## In3Te4 (space group R-3m), r2SCAN lattice parameters and atomic positions
r²SCAN + Boltzmann transport with a constant relaxation time results
remark: this method missed its lab check on Hall coefficients for a constant mean free path; without dispersion, so weakly bound layers or chains may lie too far apart; so anisotropic that a polycrystal's value can lie far from the mean
295 K ordinary Hall coeff. (low field, B along a, − for electrons, + for holes): -22.5 ×10⁻¹⁰ m³/C
low-field ordinary Hall coeff. (295 K, B ∥ c, n-type negative): -13.6 ×10⁻¹⁰ m³/C
direction-averaged initial slope dρ_H/dB of the ordinary Hall resistivity at 295 K (negative if electron-like): -19.5 ×10⁻¹⁰ m³/C

## elementary step CH3C(C)NCCHN* → CH3C(C)NC* + HCN* on CoAl(110) with mixed Al/Co termination
r²SCAN+rVV10//rev-vdW-DF2 results
remark: not checked against measurements; the energy of spin polarization is rev-vdW-DF2's; the program warned about an electronic state; the slab's lower magnetic state isn't used
ΔEr (each adsorbed species calculated separately): -0.60 eV

## hydroxylated α-Al2O3(0001), with 15.3 bridging OH per nm², Al atom (bonded to 2 C and Cl, and to O of the surface) of intact adsorbed AlMe2Cl, coverage 0.73 per nm²
r²SCAN ΔSCF on r²SCAN+rVV10 geometries results
remark: its lab check passed, but had no case like this; its calibration, in a metal, may not carry over
BE(Al 2p3/2) relative to E_vac of the surface prior to adsorption (single-line experimental calibration): 77.55 eV

## zinc-blende aluminum phosphide, O(i) defect, q = -2, defect density 1×10²⁰ cm⁻³, without phonon-carrier scattering
HSE06 (partly with r²SCAN force constants) + T-matrix and Boltzmann transport results
remark: the same calculation in r2SCAN missed its lab check on dopants that give free carriers; the defect's scattering is probably a little low
lattice contribution to the thermal conductivity at 200 K: 70.8 W m-1 K-1
lattice contribution to the thermal conductivity at 400 K: 39.2 W m-1 K-1
lattice contribution to the thermal conductivity at 600 K: 28.2 W m-1 K-1

## perovskite BaTiO3 with 1 Hf for Ti in 8 formula units, stress-free, space group R3m, pseudocubic axes a ≤ b ≤ c
PBEsol on r²SCAN+rVV10 geometries results
remark: this method missed its lab check
electronic dielectric constant along a: 5.70
electronic dielectric constant ε∞ along b: 5.70
high-frequency dielectric constant along c: 5.70

## rocksalt-structured AlN with 12.5% of its cation sites taken by Mg and 12.5% by Si, σ = 0, single SQS configuration, Al36Mg6Si6N48
GGA-PBEsol results
remark: not checked against measurements
a-axis length: 4.055 angstrom

## Ge (Fd-3m) with Te on 3.12% of the Ge sites (1.4×10²¹ cm⁻³), periodic array of neutral dopants, at the undoped r2SCAN lattice, no spin-orbit coupling, conduction band edge taken at L
LAK on r²SCAN geometries results
remark: not checked against measurements; the sampled k-points may miss some valleys
Fermi level relative to the conduction band minimum of the undoped host at the same electron concentration with a jellium background: 0.623 eV

## isolated neutral Cl–Pd atom pair, lowest electronic state found, classical scattering, repulsive part of the potential, vs. center-of-mass energy
scalar-relativistic ωB97M-V results
remark: not checked against measurements
elastic momentum-transfer cross section Qm at 100 eV: 3.75 Å²
elastic momentum-transfer cross section Qm at 300 eV: 2.36 Å²
elastic momentum-transfer cross section Qm at 1000 eV: 1.27 Å²
elastic momentum-transfer cross section Qm at 3000 eV: 0.617 Å²

## the gas-phase dissociative ionization e⁻ + OsOCl3 → OsOCl2 + Cl⁺ + 2 e⁻
r²SCAN-D4//ωB97X-D3(BJ) results
remark: not checked against measurements
minimum energy thermochemically required for the reaction at 0 K: 15.91 eV

## aqueous reaction HF + H8O13Si8 (SMILES O[Si]12O[SiH]3O[SiH]4O[SiH]5O[SiH](O3)O[SiH](O[SiH](O5)O[SiH](O4)O1)O2) → H9FO13Si8 (SMILES O[SiH]1O[SiH]2O[SiH]3O[SiH](O1)O[SiH]1O[SiH](O3)O[SiH](O2)O[Si](O)(F)O1), 1 mol dm⁻³ in pure water, undissociated forms, no explicit solvent
PBE0-D3(BJ)/SMD//B3LYP-D4 results
remark: checked against only a few measurements; the continuum hydrates HF too weakly
free energy of reaction ΔGr (T = 25 °C): -9.8 kJ mol⁻¹

## gas-phase dissociative ionization e⁻ + SnCl3(OPh) → SnCl2(OPh) + Cl⁺ + 2 e⁻
PBE0-D3(BJ)//ωB97X-D3(BJ) results
remark: not checked against measurements
minimum energy thermochemically required for the reaction at 0 K: 16.24 eV

## amorphous HfO2 surface bearing 6.7 OH groups per nm², reaction OH* + Hacac → acac* + H2O (Hacac = acetylacetone (enol)), 1.19 nm² periodic slab, gas held at 10 Pa
transition-state theory on HSE06-D3(BJ)//r²SCAN+rVV10 results
remark: r2SCAN+rVV10 missed its lab check on sticking probabilities; one patch of a glass that a learned potential made
Arrhenius activation energy of the reaction from the adsorbed state at 250 °C: 0.38 eV
log10(k/s⁻¹) from the adsorbed state at 250 °C: 9.1
base-10 logarithm of the reverse rate coefficient in s⁻¹ at 250 °C: 11.1
log10 of the reaction probability per surface collision at 250 °C: 0.0

## clean Ir(111) surface, N atom (bonded to 2 H and N, and to Ir of the surface; one of 2 alike) of intact adsorbed N2H4, surface concentration Γ = 0.98 nm⁻²
r²SCAN ΔSCF on r²SCAN+rVV10 geometries results
remark: not checked against measurements
N 1s core-level shift (CLS) referenced to N with 2 H and one N as neighbors in the free N2H4 molecule, with the surface's pre-adsorption work function added: 0.90 eV
initial-state N 1s CLS vs N bonded to 2 H and N in N2H4(g), with the adsorbate-free surface work function Φ added: 4.74 eV
final-state relaxation component of the N 1s chemical shift referenced to N bonded to 2 H and N in the free N2H4 molecule after adding the work function of the surface without the adsorbate: -3.84 eV

## wurtzite AlN with As replacing N at the 180° domain wall on (21-30), IDB* inversion domain boundary, kinks every 2½ unit cells, wall step by motion of these kinks, defect charge 0, 1 defect per 82 Å² of wall
HSE06 on r²SCAN+rVV10 geometries results
remark: not checked against measurements
absolute energy difference between the two domains: 0.000 eV

## the reaction H2* → 2 H* on Ru(0001) precovered with 7.9 O per nm², 1.02 nm² cell
harmonic transition-state theory on optB88-vdW//rev-vdW-DF2 results
remark: the same calculation in rev-vdW-DF2 missed its lab check on clean surfaces' barriers
log10(k1/s⁻¹), forward step, T = 200 °C: 11.4
log10(k1/s⁻¹), forward step, T = 300 °C: 11.6
log10(k1/s⁻¹), forward step, T = 400 °C: 11.8
log10 of the reverse rate coefficient in s⁻¹ per surface site at 300 °C, for unit coverages of the reacting species: 11.6
log10 of the reactive sticking probability at 300 °C, assuming no blocking by the layer: -1.2

## gas-phase reaction SiH3(SiMe3) → SiH3 + SiMe3
a collision-limit estimate on CCSD(T)//PBE0-D3(BJ) results
remark: not checked against measurements
common logarithm of an upper bound on the high-pressure-limit rate constant in s⁻¹ at 200 °C: -17.5
common logarithm of an upper bound on the high-pressure-limit rate constant in s⁻¹ at 300 °C: -11.2
common logarithm of an upper bound on the high-pressure-limit rate constant in s⁻¹ at 400 °C: -6.9

## reaction Rh(CH2CHCHCH2)Cp(g) → Rh(s) + 25/4 C(s) + 11/4 CH4(g)
rev-vdW-DF2 results
remark: this method missed its lab check, putting depositions too far uphill
reaction energy without zero-point or thermal corrections: -4.74 eV
reaction free energy ΔG(T = 200 °C, pi = 1 bar for each gas): -5.70 eV
reaction free energy ΔG(T = 300 °C, pi = 1 bar for each gas): -5.88 eV
reaction free energy ΔG(T = 400 °C, pi = 1 bar for each gas): -6.05 eV

## S at the coincidence interface of Rh(111) with Ta-terminated WC-type TaN(0001), one solute atom per 1.00 nm², matched at 16:13 surface cells, rotated by 13.9°, TaN strained by 1.5% and 1.5%
RPBE results
remark: the same calculation in r2SCAN missed its lab check; an idealized interface, with no sites tried inside the TaN; the conductor would break within itself first
change in ideal work of separation per segregant atom, Rice-Wang thermodynamic model, segregant on the Rh fracture surface (negative if embrittling): -2.75 eV

## diamond cubic Si (space group Fd-3m), S on Si's site, in its lowest form at each charge
r²SCAN results
trace of the relaxation volume tensor for q = +1, EF at the VBM: 0.1 Å^3
relaxation volume at charge +1, Fermi level at the bottom of the conduction band: -2.7 Å^3
rate of change of the formation energy with equibiaxial tensile strain in (001), charge +1, Fermi level at the top of the valence band: -1 meV/%
strain derivative of the defect formation energy under uniaxial tension along [110], charge state +1, Fermi level at the VBM: 0 meV/%

## tantalum nitride (space group P-6m2), random distribution of nitrogen vacancies, 24% of N sites, equivalent to 11.8 per 100 total lattice sites
GGA-PBEsol results
Fermi-level DOS per atom: 0.29 states/(eV atom)

## dinickel silicide (space group Pnma), C bound to the Si vacancy, C adjacent to 6 Ni, counting the cost of creating the vacancy, diamond as C source, pure Si as sink for the removed atom
r²SCAN results
remark: not checked against measurements
solution energy without ZPE correction: 3.46 eV

## clean Pt(111) surface, one impact of a neutral 6.8 eV Xe atom, incident axis tilted 45° from the surface normal, two top-layer Pt atoms 1.09 and 1.00 Å off axis, slab T = 0 K, depth from the top host atom (+ below, − above)
r²SCAN molecular dynamics results
remark: one trajectory, not a mean
E_kin,slab(t = 352.1 fs): 1.53 eV
E_kin,slab(t = 394.1 fs): 1.31 eV

## gas-phase dissociative electron attachment e⁻ + Hf(NMe2)2(NEtMe) → Hf(NMe2)(NEtMe)⁻ + NMe2
ωB97M-V//ωB97X-D3(BJ) results
remark: not checked against measurements
minimum energy thermochemically required for the reaction at 0 K: 3.73 eV

## gas-phase ion-pair formation e⁻ + (SiMeCl2)2 → CH3SiCl2SiCl2⁻ + CH3⁺ + e⁻, parent molecule: 1,1,2,2-tetrachloro-1,2-dimethyldisilane
PBE0-D3(BJ)//ωB97X-D3(BJ) results
remark: not checked against measurements
minimum energy thermochemically required for the reaction at 0 K: 10.95 eV

## monolayer GeS in the SnS structure, strain: +1% biaxial, structure: nonpolar, lattice: as in the polar phase
GGA-PBEsol results
remark: not checked against measurements
energy relative to the polar phase: 122.34 meV per 4-atom cell

## tetragonal (P42/nmc) Hf0.5Zr0.5O2 with Ce on 6.25% of the cation sites, clamped to the polar phase's (111) plane at -2% biaxial strain, in its own lowest orientation, one quasi-random Hf15Zr15Ce2O64 cell
GGA-PBEsol results
remark: the same calculation in r2SCAN+rVV10 missed its lab check; the tetragonal cell is distorted, and is tetragonal only on average
orientationally averaged static dielectric constant, clamped cell: 26.9
out-of-plane static dielectric constant (constant strain, fourfold axis ~55° from the surface normal): 24.6
smallest principal value of εr^S (static): 18.1
intermediate principal clamped static permittivity ε^S: 29.2
greatest principal value of the static relative permittivity tensor at zero strain change: 33.3

## initially bare CoSi2(111), ending in a Si-Co-Si trilayer, after adsorbing 16.4 F per nm², reaction F(g) → F(surface), 1.10 nm² cell
RPBE//r²SCAN+rVV10 results
remark: not checked against measurements; a rebuilt layer, which a real surface needn't reach; r2SCAN+rVV10's magnetism here may be an artefact
mean differential reaction energy over the range from zero to this coverage: -4.61 eV

## OH-terminated 4H-SiC(0001) (one OH per surface Si atom), etch step (*C)3Si(OH) + HBr(g) → (*C)2SiBr(OH) + *CH (HBr breaking the Si-C back bond), 0.98 nm² supercell
HSE06-D3(BJ)//r²SCAN+rVV10 results
remark: on the hexagonally stacked one of this polytype's two terraces
calculated electronic gap of the starting thin slab model, counting surface states: 3.38 eV
slab valence band maximum (VBM) including surface states, relative to vacuum, before reaction: -6.29 eV
lowest unoccupied level of the slab relative to the vacuum level before reaction: -2.91 eV
calculated post-reaction thin-slab bandgap (products adsorbed, surface states included): 3.29 eV

## Mo2N (space group I41/amd), randomly placed Si atoms on Mo sites, 12.0 per 100 lattice sites, or 18% of the Mo sites
GGA-PBEsol results
remark: the perfect host distorts too; even the perfect host changes shape in PBEsol, so it may not keep this structure; a cell changed shape, which a film might not allow
root-mean-square displacement of atoms from their ideal lattice positions: 0.22 angstrom
largest principal strain against the perfect crystal at equal volume (in any cell, uncertain by up to 2 points): 5.2 %

## pre-reaction complex for the gas-phase abstraction reaction AlCl3 + SiCl3 → AlCl2 + SiCl4, doublet state
r²SCAN-D4//ωB97X-D3(BJ) results
remark: not checked against measurements
enthalpy at 298 K with respect to the infinitely separated reactants: -39.0 kJ mol⁻¹

## Cu2O(100) with 5.6 bridging OH/nm² (model of native copper oxide), (dimethylamino)trimethylsilane adsorbed, 1.43 nm² periodic slab, gas held at 10 Pa
transition-state theory on optB88-vdW//r²SCAN+rVV10 results
remark: not checked against measurements
log10 of the equilibrium fractional coverage by the intact molecule at 250 °C, ignoring reactions: -4.3

## unimolecular decomposition SiFBr3⁻ → F⁻ + SiBr3 in vacuum
ωB97M-V//ωB97X-D3(BJ) results
remark: not checked against measurements
energy of dissociation at 0 K: 4.16 eV